Computed values

OsTe2 in Pnnm, (100) surface, 21.1 Å film
functional: HSE06 hybrid DFT
calculated energy band gap: 0.0 eV

tetragonal MoOBr4 in I4, tetragonal, Vac(Br)⁰ defect, 30-atom cell
functional: HSE06 hybrid DFT
calculated largest eigenvalue gap in the neighborhood of the Fermi level: 0.414 eV
calculated gap between the highest occupied and lowest unoccupied levels: 0.273 eV
net μ_spin per cell: 1 μB
largest local spin magnetic moment μ_spin: 0.467 μB

monoclinic CrPS3Te in C2/m, monoclinic
functional: r²SCAN+rVV10
direction-averaged hole mass mh (harmonic mean): 0.885 m_e
largest local spin magnetic moment μ_spin: 2.891 μB

orthorhombic perovskite strontium hafnate in Pnma, orthorhombic, vanadium at the Sr position, 1 in 8
functional: r2SCAN meta-GGA
net μ_spin per cell: 3 μB
largest local spin magnetic moment μ_spin: 2.360 μB

Ba2Mg6Ge3 in P31m, neutral Ba vacancy, 33-atom cell
functional: r²SCAN+rVV10
density of states N(E) averaged over approximately EF ± 0.4 eV: 0.353 states/eV per atom

orthorhombic Cs2LiPO4 in Cmc2_1, orthorhombic
functional: HSE06 hybrid DFT
calculated largest eigenvalue gap in the neighborhood of the Fermi level: 6.106 eV
calculated gap between the highest occupied and lowest unoccupied levels: 6.106 eV

monoclinic NaTaOCl4 in C2/m, monoclinic, isolated sheet, 1 layer
functional: HSE06+D3
remark: doubtful
conduction-band effective mass: 0.97 m_e

tetragonal yttrium ruthenium iron silicide (Y2RuFeSi2) in P-4m2, tetragonal, Ge(Si) defect, 1 in 8
functional: r2SCAN meta-GGA
a-axis lattice constant: 4.136 Å
unit-cell parameter c: 6.488 Å
avg. dopant–NN distance (4 neighbors): 2.471 Å
change in average atomic volume: 0.455 %

tetragonal Ag-Zn-Sn compound Ag2Zn2Sn (100) surface in P4/mbm, tetragonal, 11.8 Å film
functional: HSE12s
work function φ: 4.2 eV

rhombohedral sodium barium iridium oxide (NaBa3IrO6) in R-3c, rhombohedral, Vac(Ba)⁰ defect, 44-atom cell
functional: HSE06 hybrid DFT
density of states N(E) averaged over approximately EF ± 0.4 eV: 0.084 states/eV per atom
spin polarization near the Fermi level: -96.07 %
net μ_spin per cell: 10 μB
largest local spin magnetic moment μ_spin: 1.387 μB

rhombohedral MgCd3SeTe3 in R3m, rhombohedral, Vac(Te)⁰ defect (site 2 of 3), 32-atom cell, from the pure elements
functional: r2SCAN meta-GGA
E_form: 2.8 eV

tetragonal La-Au-Ag-Al compound La2Au3AgAl4 in P-4m2, tetragonal
functional: HSE06 hybrid DFT
calculated energy band gap: 0.0 eV

orthorhombic potassium thallium fluoride (KTl2F7) in Cmmm, orthorhombic
functional: PBE0
calculated energy band gap: 4.7 eV

MgHgS2 in Pmc21
functional: r2SCAN meta-GGA
conduction-band effective mass: 0.20 m_e

La6Rh2CoAu in R3
functional: vdW-DF-C09
density of states N(E) averaged over approximately EF ± 0.4 eV: 0.861 states/eV per atom

TaNbSn in I4mm, (100) surface, 8.8 Å film
functional: r2SCAN meta-GGA
work function φ: 3.9 eV